InGaZnO4 (amorphous, low density, 4.75 g/cm³), O atom (bonded to 1 In and 2 Ga; to 2 In and 1 Ga without the defect; 3.74 Å from the defect) at interstitial H (charge +1; as a hydroxyl; nearest metals Ga at 2.2 Å, Zn at 2.3 Å, Zn at 2.4 Å, In at 3.1 Å and Ga at 3.1 Å) by r²SCAN (remark: such values missed their lab check; a learned potential made the glass; includes a lasting rearrangement of the glass) → quadrupole coupling C_Q of ¹⁷O 5.50 MHz, field-gradient asymmetry η 0.74